Calculated properties

Calculations on Ge1 Si6 Sn1 in #6 with DFT (r2SCAN) yield a density of 3.390 g/cm³, a mean distance to the nearest neighbour of 2.385 Å, a lattice constant a of 6.524 Å, a lattice constant b of 3.944 Å, a lattice constant c of 6.851 Å and a β of the conventional cell of 90.02 °.
Calculations on Al3 Ca3 In2 Zn1 in #189 with DFT (r2SCAN) yield a density of 3.927 g/cm³, a mean distance to the nearest neighbour of 2.895 Å, a lattice constant a of 7.449 Å, a lattice constant c of 4.367 Å and a mean distance from the In site to its 9 nearest neighbours of 3.081 Å.